Crystal, Space group, Theory, Result
ZnNb2Hf, P4/mmm, DFT-r2SCAN, principal component of the electric field gradient at the hafnium site -9.78 ×10²¹ V/m²; EFG asymmetry (Hf) 0.00; magnitude of CQ(Hf) 797 MHz; highest pure quadrupole resonance frequency of hafnium 171 MHz; principal component of the electric field gradient at the niobium site -1.39 ×10²¹ V/m²; EFG asymmetry (Nb) 0.28
Mg8PdPt2, Immm, DFT-r2SCAN, imaginary part of the dielectric constant due to interband transitions at 0.5 eV 100; imaginary part of the dielectric constant due to interband transitions at 0.75 eV 61; imaginary part of the dielectric constant due to interband transitions at 1 eV 38; imaginary part of the dielectric constant due to interband transitions at 1.25 eV 22; imaginary part of the dielectric constant due to interband transitions at 1.5 eV 16; imaginary part of the dielectric constant due to interband transitions at 2 eV 7.4
InLa2K3S6, C2/m, r²SCAN+SOC, valence-band spin-splitting energy 0.00 meV; linear spin-splitting coefficient for holes 0.00 eV Å; SOC-induced conduction-band spin splitting 0.00 meV; k-linear conduction-band spin-splitting coefficient 0.00 eV Å
ordered Cs1.5K0.5NO3, P-3m1, DFT-r2SCAN, enthalpy of formation -1.05 eV atom⁻¹
MoWVTi, F-43m, DFT-r2SCAN, DOS at the Fermi level (SOC included) 0.82 per eV per atom
MoV2Ta3, Cmmm, DFT-r2SCAN, Ta 5d orbital occupancy per atom 4.0; barycentre of the filled part of the Ta 5d band referenced to the Fermi energy -2.01 eV; V 3d orbital occupancy per atom 3.9; barycentre of the filled part of the V 3d band referenced to the Fermi energy -1.46 eV; Mo 4d orbital occupancy per atom 5.4; barycentre of the filled part of the Mo 4d band referenced to the Fermi energy -2.09 eV
InMn2O5, Pbam, r²SCAN+U, Mn 3d orbital occupancy per atom 4.8; occupied Mn 3d band center relative to the valence band maximum -3.84 eV; In 5s orbital occupancy per atom 0.5; occupied In 5s band center relative to the valence band maximum -5.64 eV; In 5p orbital occupancy per atom 0.7; occupied In 5p band center relative to the valence band maximum -4.23 eV
Au3PtTi8, P4/mmm, DFT-r2SCAN, 450 nm reflectance 57 %; 550 nm reflectance 60 %; 633 nm reflectance 58 %; 650 nm reflectance 60 %
PuLa3O4Cl4, Pmm2, r²SCAN shifted to the HSE06 gap, refractive index n along [100] at λ = 589 nm 1.96; RI at 589 nm (along b) 1.97; refractive index n in the crystallographic c direction at λ = 589 nm 1.93
BiSr2As2, P4/mbm, r²SCAN+rVV10, 450 nm reflectance 47 %; 550 nm reflectance 46 %; 633 nm reflectance 48 %; 650 nm reflectance 48 %
PaGeMoO6, P-31c, DFT-HSE06, calculated minimum direct band gap 3.11 eV
Pd8Ge2As, Immm, DFT-r2SCAN, 450 nm reflectance 53 %; 550 nm reflectance 57 %; 633 nm reflectance 62 %; 650 nm reflectance 63 %
Zn2Rb6O5, C2/m, DFT-r2SCAN, effective mass mn* for electrons 4° away from [101] 0.37 m_e; effective mass of electrons along the crystallographic b axis 0.41 m_e; effective mass mn* for electrons 3° away from [10−1] 0.47 m_e
Sn2Rh3Ca, P6mm, DFT-r2SCAN, C_abs/V of a small sphere in water (400–700 nm) 24 μm²/μm³; C_abs/V of a small sphere in water (700–1350 nm) 4.5 μm²/μm³
Ca2Au6Al3, R-3c, DFT-r2SCAN, Re εr at 633 nm wavelength -9.0; ε″(633 nm) 16
Mn2SnS4, Cmmm, DFT-r2SCAN, me* 0.47 m_e